{"compound": "ordered TiTa0.5Nb1.5", "space_group": "#123", "system": "spin-restricted", "method": "GGA-PBE", "atomic volume [A^3/atom]": 17.8}
{"compound": "K3P", "space_group": "#194", "system": "gap: G0W0, wavelength: 589, thickness: 500", "method": "r2SCAN+rVV10 with independent particles and G0W0's gap, where absorption reaches 1 per μm", "remark": "by direct transitions alone, 0.11 eV above the indirect gap", "photon energy at which the absorption coefficient reaches 1 μm⁻¹ [eV]": 1.21}